| Crystal | Symmetry | System | Functional | Remark | Result |
|---|---|---|---|---|---|
| Co5Ni3 | Cmmm | +2.25% uniaxial strain along [100], other dimensions held | DFT-r2SCAN | doubtful | energy relative to the unstrained structure 3.659 meV/atom |
| Sc3AlO6 | R3 | - | DFT-r2SCAN | doubtful | m_h* (harmonic average over directions) 1.412 m_e |
| BaFeNiP2 | F222 | - | optB88-vdW | doubtful: it includes the strain energy of another functional's geometry | formation enthalpy -0.85 eV per atom |
| HgPb3Te4 | P4/mmm | at 8 gigapascals | DFT-PBEsol | - | volume per atom 28.0 A^3/atom |